Calculated properties

The band of the scissor of NH2 bonded to two Si (one mode per cell) at the reacting site after the step N-H* + MoF6 → N-MoF5* + HF on β-Si3N4(0001) with 6.0 NH2 and 6.0 NH per nm² (1.5 nm² cell) was studied in DFT (PBEsol) (remark: not checked against measurements; other bonds also changed, which the equation doesn't show; the product may have lower forms; rough, from few k-points), where its absolute IR intensity A per cell (E ∥ surface, both directions summed) equals 100 km/mol.
The band of the B-H stretch of BH3 bonded to Si (the higher in wavenumber of 2 such; one mode per cell) at the reacting site after the step B2H6(g) → BH3* + BH3(g) (at two neighbouring top atoms (bare Si and bare Si)) on otherwise H-covered Si(111) (1.2 nm² cell) was studied in r2SCAN+rVV10 (remark: not checked against measurements; the product may have lower forms), where its IR band intensity per simulation cell (electric field along the surface normal) equals 43 km/mol.
Within rev-vdW-DF2, the band of the S-H stretch of weakly hydrogen-bonded SH bonded to three Zn (one mode per cell) at the reacting site after the step S-H* + HfCl4 → S-HfCl3* + HCl on zinc-blende ZnS(110) with 1 ML of H₂S (one per surface Zn), one-third dissociated into SH and H (1.2 nm² cell) (remark: not checked against measurements; the product may have lower forms) is found to have an IR band intensity per simulation cell (electric field along the surface normal) of 21 km/mol.
The band of the O-H stretch of weakly hydrogen-bonded OH bonded to Si (the lower in wavenumber of 2 such; 2 modes per cell) at the reacting site before the step Ru(chd)(CO)3 → Ru(chd)(CO)2* + CO (chd = 1,3-cyclohexadiene) on α-cristobalite SiO₂(101) slab bearing 4.9 single silanols (≡Si-OH) per square nanometer of surface (1.6 nm² cell) was studied in r2SCAN+rVV10 (remark: not checked against measurements), where its IR band intensity per simulation cell (electric field along the surface normal) equals 34 km/mol.
The band of the bend of CH bonded to two C and Ru (mixed with the C-C stretch of CH bonded to two C and Ru; the 4th highest in wavenumber of 6 such; 2 modes per cell) at the reacting site after the step RuCp2 → C10H9Ru* + H* (RuCp2 dissociates at a C-H bond of a ring) on pristine Ru(0001) (1.0 nm² cell) was studied in r2SCAN+rVV10 (remark: not checked against measurements; the product may have lower forms), where its IR band intensity per simulation cell (electric field along the surface normal) equals 2.7 km/mol.
Within r2SCAN+rVV10, the band of the antisymmetric C-H stretch of CH3 bonded to Pt (4 modes per cell) at the reacting site after the step Pt(MeCp)Me3 → Pt(MeCp)Me2* + Me* on pristine Ir(111) (1.0 nm² cell) (remark: not checked against measurements; other bonds also changed, which the equation doesn't show; the product may have lower forms) is found to have an IR band intensity per simulation cell (electric field along the surface normal) of 20 km/mol.
Within rev-vdW-DF2, the band of the in-plane vibration of H bonded to three Mo (mixed with the up-and-down vibration of H bonded to three Mo; the higher in wavenumber of 2 such; one mode per cell) at the reacting site after the step NMe2* → MeN=CH2* + H* (earlier: NMe2 is adsorbed alone) on pristine Mo(110) (1.1 nm² cell) (remark: not checked against measurements; the product may have lower forms) is found to have an IR band intensity per simulation cell (electric field along the surface normal) of 0.3 km/mol.
Within r2SCAN+rVV10, the band of the antisymmetric stretch of H bonded to Hf and Si (mixed with the symmetric stretch of H bonded to Hf and Si; the higher in wavenumber of 2 such; one mode per cell) at the reacting site after the step O-H* + SiH3(NSi2H6) → O-SiH3* + disilazane on hydroxylated monoclinic HfO2(-111), with 2.3 terminal OH and 2.3 bridging OH per nm² (1.3 nm² cell) (remark: not checked against measurements; the product may have lower forms) is found to have an IR band intensity per simulation cell (electric field along the surface normal) of 39 km/mol.
The band of the rock of SiH2 bonded to two O (mixed with the bend of OH bonded to Ga and Si; one mode per cell) at the reacting site after the step O-SiH2(NHtBu)* + H2O → O-SiH2(OH)* + tBuNH2 (earlier: SiH2(NHtBu)2 binds at O-H and loses NHtBu as tBuNH2) on amorphous InGaZnO4 with 6.9 OH per nm² (1.2 nm² cell) was studied in DFT (PBEsol) (remark: not checked against measurements; one small patch, and a learned potential made the glass; the product may have lower forms; rough, from few k-points), where its absolute IR intensity A per cell (E ∥ surface, both directions summed) equals 50 km/mol.